| compound | system | functional | remark | C_Q(⁶⁷Zn) [MHz] |
|---|---|---|---|---|
| amorphous In-Zn-O with In:Zn = 1:3 | Zn atom (bonded to 4 O; 2.83 Å from the defect) at an O vacancy with one H 2.5 Å away (charge -1; as H on metal; the missing O was bonded to 1 In and 3 Zn; the metals nearest to the vacant site are Zn at 1.5 Å, Zn at 1.7 Å, In at 2.1 Å, Zn at 2.1 Å and Zn at 3.1 Å) | LAK on r2SCAN geometries | such values missed their lab check; a learned potential made the glass; it may ionize in a larger cell; metals trap two of the electrons, and in HSE06 such forms are almost never as stable as charge +1 | 22.2 |